First-principles data

Task: estimate the PBE0-D3(BJ) on r²SCAN+rVV10 geometries result for the reaction Si-N + NH3 → Si-NH2 + H-N of one molecule with one Si-N bond in hydrogenated amorphous SiCN with 39 atomic percent hydrogen (simulated as Si₃₆N₂₂C₂₈H₅₄) (one typical site, r(Si–N) = 1.72 Å, CN of attacked Si = 2 N + 2 C, CN of leaving N = 3 Si, θ(Si–N–Si) = 113°, 121° from the reacting bond) (remark: not checked against measurements; the glass is a bond-switching model).
Answer: pre-reaction complex (PRC) formation energy from the free gas molecule and the empty glass host -0.41 eV